an optimally tuned hybrid (PBE-based) predicts that wurtzite ZnS in No. 186 has a short-range HFX fraction αSR (tuned) of 31.9 % and a Wannier spread Ω of the orbital used for tuning of 1.99 Å².

DFT-PBEsol predicts that Sc3SeS2 in P63/mmc has a heat of formation of -1.92 eV atom⁻¹.